GGA-PBEsol gives HfZr3N4 [Pm-3m] a longitudinal sound velocity vl (polycrystalline) of 7.375 km/s, a speed of sound (shear waves, polycrystal) of 4.234 km/s and a Debye temperature from elastic constants of 617.0 K.

PET-OMAD-S (machine-learned potential) predicts that Al3Pt [Pm-3n] has a longitudinal sound velocity vl (polycrystalline) of 5.101 km/s, a speed of sound (shear waves, polycrystal) of 2.675 km/s and a Debye temperature from elastic constants of 360.6 K.

GGA-PBEsol predicts that Ni3OsAl4 [Im-3m] has a longitudinal sound velocity vl (polycrystalline) of 6.189 km/s, a speed of sound (shear waves, polycrystal) of 3.270 km/s and a Debye temperature from elastic constants of 471.9 K.

GGA-PBEsol predicts that zinc-blende aluminum monophosphide [F-43m] (under +2.4% shear between [110] and [001]) has a longitudinal sound velocity vl (polycrystalline) of 7.929 km/s, a speed of sound (shear waves, polycrystal) of 4.422 km/s and a Debye temperature from elastic constants of 536.1 K. Experimentally, unstrained AlP (F-43m) has a Debye temperature of 687 K (300 K).

DFT-LDA gives CsCl-type CaPd [Pm-3m] a longitudinal sound velocity vl (polycrystalline) of 4.032 km/s, a speed of sound (shear waves, polycrystal) of 1.844 km/s and a Debye temperature from elastic constants of 228.0 K.

GGA-PBEsol gives LiC [Immm] (+1.6% biaxial strain in the (001) plane) a longitudinal sound velocity vl (polycrystalline) of 7.610 km/s, a speed of sound (shear waves, polycrystal) of 4.620 km/s and a Debye temperature from elastic constants of 669.8 K.

GGA-PBEsol gives vacancy-ordered double perovskite Cs2SnCl6 [Fm-3m] a longitudinal sound velocity vl (polycrystalline) of 2.320 km/s, a speed of sound (shear waves, polycrystal) of 1.310 km/s and a Debye temperature from elastic constants of 138.5 K.

PET-OMAD-S (machine-learned potential) gives PbGe [F-43m] a longitudinal sound velocity vl (polycrystalline) of 2.687 km/s, a speed of sound (shear waves, polycrystal) of 1.199 km/s and a Debye temperature from elastic constants of 127.4 K.